Relaxed structures from a DFT study of N on O's site near the interface of SiO2 on Si(001)

They can include metastable forms and reference structures, such as a clean host or a free molecule. Learned potentials proposed many of the starting structures, and made any amorphous part.

A periodic cell (H6NO85Si166, charge +3), relaxed in r2SCAN:
258
Lattice="12.1738 0 0 0 12.1738 0 -0.3008 0.1299 29.8115" pbc="T T T"
O 0.975 8.316 0.018
O 5.968 6.071 0.112
Si 9.364 11.255 0.084
O 3.795 1.383 0.332
Si 2.473 8.93 0.376
Si 2.24 0.927 0.536
O 10.371 10.052 0.481
Si 5.314 1.956 0.603
Si 4.494 5.518 0.597
Si 7.469 6.627 0.63
Si 11.727 7.669 0.617
Si 7.097 10.616 0.593
Si 11.93 3.92 0.717
Si 9.584 3.279 0.815
O 9.905 0.269 1.036
Si 2.314 10.965 1.704
Si 3.527 7.316 1.842
Si 7.19 8.614 1.903
Si 10.886 9.422 1.917
Si 6.088 0.083 1.972
Si 1.088 2.439 1.972
Si 8.418 4.95 1.986
Si 12.106 5.866 1.998
Si 4.806 3.745 2.122
Si 9.647 1.403 2.182
Si 5.335 8.006 3.223
Si 0.496 10.402 3.155
Si 4.154 11.554 3.154
Si 2.909 3.116 3.322
Si 1.765 6.637 3.258
Si 9.019 9.087 3.317
Si 7.802 0.702 3.428
Si 6.666 4.282 3.393
Si 10.234 5.545 3.368
Si 11.551 1.789 3.452
Si 3.538 1.207 4.592
Si 5.99 6.174 4.641
Si 1.118 8.549 4.553
Si 4.747 9.791 4.633
Si 10.864 3.684 4.702
Si 2.351 4.913 4.732
Si 9.635 7.335 4.748
Si 8.435 10.957 4.665
Si 12.109 12.106 4.715
Si 7.207 2.482 4.798
Si 1.755 0.602 6.024
Si 5.331 1.836 6.027
Si 4.203 5.519 6.034
Si 11.505 7.964 6.01
Si 2.921 9.154 5.976
Si 6.585 10.369 6.007
Si 10.246 11.556 6.045
Si 9.063 3.077 6.09
Si 0.515 4.302 6.055
Si 7.798 6.729 6.06
Si 9.662 1.226 7.403
Si 1.129 2.448 7.377
Si 4.771 3.673 7.39
Si 8.423 4.903 7.423
Si 12.09 6.139 7.393
Si 3.561 7.348 7.373
Si 7.194 8.557 7.404
Si 10.867 9.75 7.414
Si 2.347 10.961 7.388
Si 5.98 12.194 7.383
Si 7.812 0.635 8.74
Si 2.954 3.073 8.746
Si 1.75 6.724 8.748
Si 11.483 1.856 8.754
Si 6.601 4.271 8.767
Si 10.273 5.519 8.757
Si 5.38 7.935 8.771
Si 9.027 9.142 8.774
Si 0.51 10.39 8.759
Si 4.157 11.574 8.752
Si -0.085 0.05 10.12
Si 3.554 1.242 10.102
Si 7.228 2.456 10.121
Si 10.894 3.691 10.115
Si 2.366 4.896 10.109
Si 5.982 6.092 10.132
Si 9.628 7.305 10.132
Si 1.119 8.545 10.087
Si 4.776 9.765 10.115
Si 8.424 10.995 10.101
Si 1.731 0.66 11.491
Si 5.387 1.844 11.455
Si 9.063 3.098 11.474
Si 0.573 4.273 11.486
Si 4.174 5.49 11.53
Si 7.816 6.676 11.524
Si 11.471 7.925 11.466
Si 2.93 9.137 11.457
Si 6.593 10.396 11.474
Si 10.24 11.631 11.462
Si 9.675 1.297 12.835
Si -0.028 6.106 12.807
Si 3.532 7.342 12.848
Si 7.177 8.547 12.788
Si 10.823 9.77 12.758
Si 2.322 10.962 12.778
Si 5.988 12.225 12.839
Si 1.187 2.479 12.906
Si 4.805 3.634 12.859
Si 8.445 4.858 12.921
Si 8.985 9.205 14.143
Si 0.473 10.334 14.118
Si 7.818 0.747 14.173
Si 11.493 1.905 14.225
Si 10.369 5.502 14.213
Si 5.371 7.979 14.2
Si 4.122 11.553 14.151
Si 3.056 3.009 14.31
Si 6.591 4.217 14.302
Si 1.74 6.687 14.279
Si 9.729 7.404 15.422
Si 8.354 11.066 15.449
Si -0.117 12.162 15.447
Si 5.976 6.152 15.497
Si 2.53 4.892 15.622
Si 1.036 8.541 15.55
Si 4.761 9.788 15.561
Si 3.594 1.1 15.652
Si 10.942 3.711 15.658
Si 7.149 2.384 15.771
Si 7.955 6.594 16.697
Si 1.767 0.113 16.842
Si 6.429 10.942 16.82
Si 10.258 11.453 16.763
Si 8.902 3.547 16.916
Si 11.235 8.47 16.943
Si 2.811 9.351 16.867
Si 5.535 1.056 17.046
Si 0.7 4.339 16.969
O 8.303 5.065 17.125
Si 4.327 5.571 17.065
O 10.724 9.966 17.268
O 2.298 10.818 17.339
O 0.41 5.812 17.592
H 4.816 4.329 17.733
H 10.004 0.155 17.935
O 7.851 7.638 17.927
O 1.263 0.793 18.22
O 1.057 3.374 18.224
O 3.057 8.405 18.178
O 6.9 10.168 18.189
O 9.25 3.095 18.438
O 11.336 7.843 18.428
Si 4.148 7.303 18.701
Si 11.728 6.338 18.869
Si 7.035 8.69 18.854
O 10.393 5.451 18.967
O 5.536 8.098 18.952
Si 1.599 2.112 19.087
O 3.212 2.209 19.242
Si 4.614 1.354 19.26
Si 9.69 4.144 19.617
O 4.324 12.022 19.813
O 5.639 2.147 20.218
O 0.456 6.326 20.178
O 3.725 6.721 20.164
O 7.843 8.822 20.228
O 8.404 4.648 20.413
O 0.813 1.988 20.483
O 10.795 3.422 20.499
H 2.147 11.006 20.621
O 6.072 5.724 20.781
O 10.609 0.879 21.127
O 8.029 1.507 21.077
H 2.469 7.954 21.138
O 8.705 11.172 21.094
Si 3.479 11.384 21.084
Si 11.554 2.2 21.212
Si 4.724 6.352 21.423
Si 6.582 2.051 21.54
Si 7.284 4.947 21.52
Si 9.125 0.455 21.642
Si 8.143 9.726 21.55
Si 0.572 6.95 21.672
O 4.24 10.09 21.68
O 1.747 8.049 21.767
O 11.352 7.672 22.025
O 6.752 3.546 22.134
O 3.388 0.35 22.226
O 5.093 7.702 22.21
O 4.021 5.241 22.347
O 6.749 9.827 22.345
O 9.249 9.084 22.507
O 0.801 5.678 22.641
Si 5.262 9.261 22.611
O 5.899 1.088 22.655
O 11.788 2.662 22.736
O 7.81 5.893 22.72
Si 4.373 1.141 23.233
O 3.918 2.683 23.175
O 9.98 4.588 23.179
Si 10.438 8.267 23.205
O 9.049 0.526 23.255
Si 3.887 4.225 23.606
Si 8.981 5.691 23.823
Si 10.998 3.529 23.857
O 9.781 7.066 24.074
Si 1.086 5.306 24.181
O 11.338 9.165 24.213
O 4.996 9.425 24.206
O 2.461 4.491 24.305
O 11.341 0.262 24.426
Si 9.88 0.937 24.572
O 4.284 0.459 24.705
O 10.091 2.53 24.74
O -0.096 4.343 24.743
O 5.054 4.496 24.699
O 1.162 6.673 25.026
O 1.734 12 24.968
O 4.841 7.039 25.141
O 8.388 5.178 25.219
Si 5.459 8.496 25.457
O 7.085 8.487 25.606
Si 0.246 12.167 25.585
Si 11.205 9.393 25.82
Si 3.118 12.282 25.773
O 9.129 0.409 25.876
Si 4.972 5.607 25.873
O 9.61 9.426 26.075
O -0.229 10.769 26.289
Si 1.13 7.385 26.469
O 2.279 8.527 26.506
O 0.328 1.324 26.555
O 11.882 8.152 26.638
Si 8.097 9.279 26.599
Si 7.785 5.074 26.701
O 3.338 11.012 26.75
O 2.929 1.395 26.753
O 3.69 5.269 26.783
O 6.3 5.712 26.777
O 7.477 10.76 26.806
O 4.842 8.964 26.89
O 7.591 3.538 27.101
Si 3.349 9.479 27.242
Si 8.31 12.104 27.156
Si 1.565 1.938 27.436
O 1.746 3.557 27.607
O 1.388 6.221 27.594
O 7.325 1.051 27.728
O 8.762 5.893 27.724
Si 2.473 5.012 27.789
O 8.197 8.504 28.023
O 9.351 11.72 28.349
Si 7.338 2.551 28.359
Si 8.749 7.16 28.742
O 3.038 9.376 28.848
O 1.272 1.241 28.887
H -0.094 4.286 29.138
O 8.716 2.796 29.233
H 5.98 10.524 29.184
N 5.961 2.713 29.273
O 3.134 5.149 29.282
O 10.271 7.403 29.326

A periodic cell (H6NO85Si166, charge -1), relaxed in r2SCAN:
258
Lattice="12.1738 0 0 0 12.1738 0 -0.3008 0.1299 29.8115" pbc="T T T"
O 0.973 8.326 0.016
O 5.959 6.108 0.116
Si 9.355 11.24 0.121
O 3.798 1.387 0.238
Si 2.469 8.947 0.425
O 10.398 10.061 0.491
Si 2.265 0.932 0.554
Si 5.321 1.977 0.613
Si 11.734 7.676 0.649
Si 7.104 10.585 0.647
Si 11.922 3.91 0.749
Si 4.495 5.53 0.653
Si 7.461 6.613 0.668
Si 9.579 3.265 0.834
O 9.901 0.272 1.04
Si 2.319 10.985 1.692
Si 3.522 7.327 1.834
Si 6.083 0.118 1.906
Si 7.206 8.591 1.929
Si 10.901 9.426 1.938
Si 1.114 2.433 1.973
Si 8.409 4.931 2
Si 12.103 5.867 2
Si 4.806 3.707 2.08
Si 9.647 1.399 2.203
Si 4.178 11.562 3.148
Si 5.328 8.009 3.244
Si 0.51 10.42 3.17
Si 2.912 3.153 3.336
Si 1.764 6.645 3.273
Si 9.031 9.093 3.341
Si 7.785 0.689 3.417
Si 6.633 4.28 3.394
Si 10.226 5.547 3.373
Si 11.561 1.788 3.451
Si 3.539 1.221 4.565
Si 5.995 6.173 4.637
Si 1.118 8.553 4.551
Si 4.745 9.806 4.63
Si 10.865 3.685 4.697
Si 2.35 4.921 4.741
Si 8.435 10.973 4.666
Si 12.115 12.116 4.724
Si 7.2 2.483 4.78
Si 9.643 7.335 4.758
Si 1.774 0.612 6.019
Si 5.329 1.836 6.018
Si 4.2 5.53 6.04
Si 11.512 7.968 6.021
Si 2.927 9.156 5.978
Si 6.59 10.371 6.011
Si 10.253 11.558 6.049
Si 9.054 3.073 6.079
Si 0.505 4.312 6.058
Si 7.793 6.735 6.063
Si 9.664 1.231 7.4
Si 1.134 2.457 7.372
Si 4.772 3.676 7.383
Si 8.422 4.903 7.417
Si 12.089 6.139 7.402
Si 3.563 7.353 7.382
Si 7.2 8.563 7.411
Si 10.871 9.756 7.42
Si 2.351 10.967 7.383
Si 5.981 12.197 7.38
Si 7.817 0.639 8.737
Si 11.488 1.858 8.748
Si 2.951 3.08 8.741
Si 4.167 11.575 8.749
Si 6.593 4.273 8.762
Si 10.26 5.524 8.757
Si 1.748 6.726 8.752
Si 5.384 7.941 8.771
Si 9.036 9.146 8.777
Si 0.524 10.392 8.76
Si -0.08 0.053 10.121
Si 3.557 1.248 10.095
Si 7.228 2.459 10.118
Si 10.892 3.694 10.112
Si 2.367 4.899 10.117
Si 5.981 6.095 10.137
Si 9.629 7.307 10.143
Si 1.119 8.55 10.098
Si 4.78 9.768 10.121
Si 8.43 10.999 10.106
Si 2.944 9.139 11.45
Si 1.742 0.661 11.486
Si 5.387 1.846 11.451
Si 9.057 3.103 11.473
Si 0.563 4.277 11.479
Si 4.165 5.496 11.525
Si 7.808 6.68 11.516
Si 11.474 7.927 11.463
Si 6.605 10.396 11.468
Si 10.254 11.626 11.462
Si 9.677 1.298 12.828
Si -0.037 6.103 12.817
Si 7.182 8.55 12.797
Si 10.828 9.767 12.776
Si 2.33 10.963 12.777
Si 5.991 12.224 12.835
Si 1.184 2.483 12.898
Si 4.804 3.639 12.856
Si 8.442 4.865 12.926
Si 3.529 7.349 12.862
Si 8.987 9.197 14.129
Si 0.497 10.326 14.099
Si 4.138 11.553 14.143
Si 7.825 0.748 14.167
Si 11.494 1.902 14.219
Si 10.354 5.512 14.195
Si 5.37 7.979 14.178
Si 3.05 3.01 14.294
Si 6.575 4.226 14.289
Si 1.734 6.697 14.259
Si 9.719 7.402 15.448
Si 8.368 11.067 15.444
Si -0.1 12.154 15.431
Si 5.977 6.165 15.504
Si 3.593 1.102 15.642
Si 10.927 3.712 15.644
Si 2.507 4.891 15.609
Si 1.05 8.547 15.569
Si 4.773 9.783 15.565
Si 7.15 2.392 15.758
Si 7.944 6.59 16.668
Si 10.278 11.44 16.732
Si 1.776 0.105 16.82
Si 2.829 9.354 16.834
Si 6.443 10.928 16.79
Si 8.894 3.553 16.893
Si 0.689 4.322 16.936
Si 11.25 8.464 16.899
Si 5.542 1.049 17.016
Si 4.305 5.573 17.031
O 8.294 5.062 17.147
O 10.729 9.959 17.271
O 2.321 10.822 17.34
O 0.407 5.783 17.601
H 4.794 4.35 17.736
H 10.032 0.152 17.902
O 7.848 7.62 17.933
O 1.268 0.77 18.217
O 1.056 3.357 18.206
O 3.065 8.422 18.178
O 6.895 10.161 18.185
O 9.247 3.097 18.428
O 11.353 7.846 18.409
Si 4.145 7.302 18.668
Si 11.722 6.345 18.848
Si 7.032 8.679 18.831
O 10.381 5.469 18.991
O 5.536 8.085 18.972
Si 1.597 2.098 19.061
Si 4.623 1.349 19.224
O 3.209 2.189 19.254
Si 9.68 4.147 19.596
O 4.349 12.023 19.826
O 3.721 6.719 20.148
O 5.638 2.143 20.21
O 0.441 6.324 20.174
O 7.833 8.822 20.222
O 8.4 4.632 20.423
O 0.802 1.985 20.466
O 10.777 3.42 20.495
H 2.161 11.005 20.61
O 6.073 5.725 20.786
O 10.603 0.879 21.14
O 8.022 1.504 21.1
H 2.457 7.931 21.089
O 8.699 11.171 21.108
Si 3.489 11.391 21.078
Si 11.549 2.205 21.196
Si 4.715 6.357 21.404
Si 6.567 2.05 21.534
Si 7.28 4.941 21.521
Si 8.135 9.717 21.539
Si 9.121 0.452 21.657
Si 0.568 6.949 21.658
O 4.241 10.102 21.701
O 1.763 8.029 21.751
O 11.363 7.694 22.025
O 6.736 3.542 22.136
O 3.373 0.354 22.226
O 5.084 7.701 22.207
O 4.016 5.243 22.336
O 6.748 9.818 22.351
O 9.243 9.076 22.499
O 0.784 5.684 22.641
Si 5.259 9.255 22.618
O 5.883 1.088 22.654
O 11.79 2.669 22.723
O 7.804 5.881 22.729
Si 4.357 1.143 23.233
O 3.909 2.688 23.173
O 9.972 4.582 23.183
Si 10.436 8.269 23.204
O 9.052 0.512 23.271
Si 3.884 4.233 23.599
Si 8.975 5.684 23.835
Si 10.997 3.524 23.851
O 9.785 7.059 24.061
Si 1.079 5.314 24.18
O 11.327 9.171 24.215
O 4.998 9.412 24.214
O 2.452 4.495 24.286
O 11.354 0.266 24.428
Si 9.886 0.925 24.59
O 4.271 0.461 24.703
O 10.094 2.522 24.733
O -0.1 4.343 24.736
O 5.049 4.5 24.691
O 1.159 6.679 25.021
O 1.733 11.988 24.975
O 4.842 7.031 25.149
O 8.394 5.184 25.234
Si 5.458 8.488 25.475
O 7.083 8.486 25.617
Si 0.249 12.17 25.6
Si 11.199 9.388 25.829
Si 3.115 12.276 25.787
O 9.157 0.392 25.897
Si 4.97 5.597 25.886
O 9.606 9.408 26.076
O -0.237 10.768 26.29
Si 1.138 7.379 26.479
O 2.285 8.521 26.505
O 0.336 1.327 26.558
O 11.887 8.148 26.628
Si 8.094 9.276 26.623
Si 7.795 5.068 26.73
O 3.345 10.996 26.74
O 2.923 1.387 26.757
O 3.679 5.256 26.771
O 6.303 5.702 26.773
O 7.484 10.764 26.789
O 4.838 8.956 26.9
O 7.618 3.532 27.104
Si 8.311 12.108 27.182
Si 3.345 9.472 27.274
Si 1.568 1.928 27.476
O 1.757 3.55 27.616
O 1.388 6.204 27.581
O 7.327 1.064 27.706
O 8.761 5.915 27.729
Si 2.486 5.005 27.822
O 8.193 8.502 28.036
Si 7.303 2.559 28.389
O 9.335 11.699 28.37
Si 8.745 7.163 28.789
O 1.252 1.217 28.898
O 3.023 9.376 28.858
N 5.925 2.779 29.24
O 8.704 2.785 29.245
H -0.121 4.289 29.162
H 6.035 10.474 29.207
O 3.144 5.176 29.289
O 10.274 7.423 29.335

A periodic cell (H6NO85Si166, net moment 1 μB), relaxed in r2SCAN:
258
Lattice="12.1738 0 0 0 12.1738 0 -0.3008 0.1299 29.8115" pbc="T T T"
O 0.973 8.323 0.015
O 5.964 6.087 0.113
Si 9.357 11.251 0.107
O 3.793 1.39 0.288
Si 2.47 8.939 0.407
O 10.388 10.067 0.491
Si 2.248 0.928 0.556
Si 5.314 1.958 0.619
Si 4.494 5.527 0.632
Si 11.73 7.677 0.64
Si 7.1 10.603 0.628
Si 11.927 3.916 0.742
Si 7.463 6.622 0.657
Si 9.583 3.278 0.834
O 9.896 0.286 1.027
Si 2.315 10.974 1.699
Si 3.523 7.323 1.84
Si 7.198 8.603 1.923
Si 10.896 9.427 1.932
Si 6.084 0.099 1.952
Si 1.101 2.434 1.976
Si 8.414 4.946 2
Si 12.104 5.871 1.999
Si 4.808 3.729 2.106
Si 9.647 1.405 2.197
Si 5.33 8.008 3.24
Si 0.504 10.413 3.17
Si 4.161 11.558 3.158
Si 2.91 3.135 3.332
Si 1.763 6.641 3.27
Si 9.028 9.092 3.335
Si 7.797 0.696 3.429
Si 6.652 4.28 3.4
Si 10.232 5.548 3.376
Si 11.555 1.787 3.455
Si 3.538 1.216 4.583
Si 5.991 6.175 4.645
Si 1.119 8.551 4.556
Si 4.747 9.798 4.639
Si 10.865 3.685 4.702
Si 2.352 4.919 4.74
Si 8.437 10.965 4.673
Si 12.114 12.112 4.726
Si 7.206 2.483 4.795
Si 9.64 7.336 4.759
Si 1.766 0.609 6.028
Si 5.33 1.837 6.027
Si 4.199 5.526 6.043
Si 11.51 7.967 6.021
Si 2.925 9.156 5.982
Si 6.591 10.371 6.014
Si 9.06 3.075 6.09
Si 0.509 4.307 6.058
Si 7.796 6.733 6.066
Si 10.254 11.557 6.052
Si 9.665 1.229 7.408
Si 1.133 2.455 7.38
Si 4.772 3.676 7.392
Si 8.423 4.904 7.426
Si 12.091 6.139 7.403
Si 3.562 7.352 7.386
Si 7.199 8.56 7.415
Si 10.871 9.753 7.424
Si 2.35 10.966 7.391
Si 5.982 12.196 7.387
Si 7.818 0.637 8.742
Si 2.95 3.078 8.747
Si 11.487 1.857 8.755
Si 6.594 4.273 8.768
Si 10.263 5.522 8.761
Si 1.747 6.726 8.755
Si 5.384 7.938 8.774
Si 9.037 9.143 8.779
Si 0.523 10.391 8.765
Si 4.166 11.575 8.754
Si -0.08 0.051 10.126
Si 3.557 1.247 10.1
Si 7.228 2.458 10.123
Si 10.891 3.693 10.117
Si 2.366 4.899 10.12
Si 5.981 6.094 10.142
Si 9.631 7.306 10.146
Si 1.119 8.549 10.102
Si 4.78 9.767 10.123
Si 8.43 10.996 10.109
Si 1.742 0.659 11.49
Si 5.387 1.845 11.455
Si 9.057 3.103 11.476
Si 0.563 4.277 11.482
Si 4.164 5.496 11.528
Si 7.809 6.679 11.519
Si 11.475 7.926 11.467
Si 2.944 9.138 11.452
Si 6.605 10.394 11.47
Si 10.254 11.624 11.465
Si 9.677 1.297 12.83
Si -0.037 6.102 12.82
Si 7.183 8.549 12.8
Si 10.829 9.767 12.779
Si 2.33 10.962 12.78
Si 5.992 12.223 12.837
Si 1.185 2.482 12.901
Si 4.804 3.639 12.858
Si 8.441 4.864 12.929
Si 3.529 7.348 12.864
Si 8.987 9.196 14.131
Si 0.497 10.325 14.101
Si 4.139 11.551 14.145
Si 7.826 0.747 14.169
Si 11.494 1.901 14.22
Si 10.354 5.511 14.197
Si 5.37 7.978 14.18
Si 3.05 3.01 14.296
Si 6.575 4.225 14.292
Si 1.734 6.697 14.261
Si 9.719 7.401 15.448
Si 8.368 11.066 15.445
Si -0.1 12.155 15.431
Si 5.976 6.164 15.506
Si 3.594 1.101 15.642
Si 10.927 3.712 15.645
Si 2.509 4.891 15.61
Si 1.05 8.546 15.57
Si 4.774 9.782 15.566
Si 7.15 2.39 15.758
Si 7.945 6.589 16.669
Si 10.278 11.441 16.734
Si 1.777 0.106 16.82
Si 2.829 9.353 16.835
Si 6.444 10.928 16.792
Si 8.895 3.55 16.894
Si 0.689 4.324 16.936
Si 11.25 8.464 16.901
Si 5.542 1.049 17.017
Si 4.306 5.572 17.033
O 8.294 5.06 17.142
O 10.73 9.959 17.268
O 2.321 10.822 17.337
O 0.407 5.787 17.595
H 4.794 4.345 17.732
H 10.031 0.154 17.902
O 7.85 7.62 17.93
O 1.268 0.773 18.214
O 1.054 3.36 18.204
O 3.064 8.421 18.176
O 6.898 10.16 18.184
O 9.249 3.095 18.427
O 11.351 7.845 18.409
Si 4.145 7.302 18.669
Si 11.723 6.344 18.846
Si 7.033 8.678 18.83
O 10.384 5.465 18.983
O 5.536 8.084 18.967
Si 1.597 2.101 19.06
Si 4.622 1.351 19.224
O 3.209 2.194 19.248
Si 9.682 4.146 19.595
O 4.345 12.025 19.821
O 3.721 6.722 20.149
O 5.636 2.145 20.209
O 0.442 6.323 20.171
O 7.833 8.82 20.221
O 8.401 4.636 20.418
O 0.804 1.987 20.464
O 10.776 3.421 20.497
H 2.156 11.007 20.609
O 6.072 5.726 20.783
O 10.605 0.878 21.134
O 8.023 1.504 21.091
H 2.454 7.939 21.089
O 8.701 11.17 21.102
Si 3.486 11.391 21.073
Si 11.55 2.204 21.192
Si 4.716 6.358 21.402
Si 6.57 2.05 21.529
Si 7.28 4.942 21.516
Si 8.135 9.718 21.536
Si 9.121 0.452 21.646
Si 0.569 6.948 21.655
O 4.239 10.099 21.692
O 1.76 8.031 21.751
O 11.361 7.686 22.027
O 6.739 3.543 22.132
O 3.376 0.35 22.226
O 5.085 7.7 22.209
O 4.018 5.244 22.334
O 6.748 9.821 22.348
O 9.243 9.077 22.499
O 0.789 5.682 22.638
Si 5.259 9.258 22.609
O 5.887 1.09 22.652
O 11.79 2.665 22.722
O 7.804 5.882 22.725
Si 4.361 1.141 23.228
O 3.91 2.686 23.174
O 9.976 4.584 23.181
Si 10.434 8.267 23.201
O 9.052 0.517 23.262
Si 3.885 4.232 23.594
Si 11 3.524 23.847
Si 8.976 5.685 23.828
O 9.78 7.061 24.065
Si 1.082 5.312 24.175
O 11.325 9.168 24.214
O 4.996 9.419 24.208
O 2.458 4.498 24.291
O 11.351 0.263 24.427
Si 9.886 0.929 24.578
O 4.275 0.462 24.702
O 10.097 2.525 24.732
O -0.095 4.34 24.734
O 5.051 4.501 24.689
O 1.158 6.676 25.022
O 1.733 11.991 24.973
O 4.836 7.037 25.144
O 8.392 5.18 25.228
Si 5.455 8.493 25.464
O 7.081 8.488 25.613
Si 0.248 12.167 25.595
Si 11.198 9.388 25.825
Si 3.117 12.278 25.779
O 9.15 0.4 25.887
Si 4.969 5.603 25.875
O 9.606 9.413 26.08
O -0.235 10.766 26.289
Si 1.134 7.38 26.474
O 2.281 8.523 26.505
O 0.333 1.322 26.56
O 11.884 8.147 26.631
Si 8.092 9.278 26.614
Si 7.789 5.078 26.718
O 3.342 11.002 26.743
O 2.926 1.389 26.756
O 3.684 5.258 26.774
O 6.299 5.713 26.769
O 7.48 10.766 26.792
O 4.838 8.96 26.894
O 7.598 3.544 27.111
Si 8.314 12.107 27.169
Si 3.345 9.474 27.262
Si 1.568 1.929 27.462
O 1.754 3.55 27.613
O 1.389 6.209 27.585
O 7.334 1.064 27.712
O 8.758 5.915 27.725
Si 2.482 5.006 27.808
O 8.187 8.508 28.034
Si 7.326 2.557 28.381
O 9.341 11.704 28.359
Si 8.744 7.168 28.774
O 1.265 1.224 28.896
O 3.028 9.375 28.853
O 8.712 2.8 29.243
H -0.112 4.286 29.156
H 6.009 10.505 29.202
N 5.943 2.724 29.261
O 3.144 5.163 29.284
O 10.271 7.423 29.332
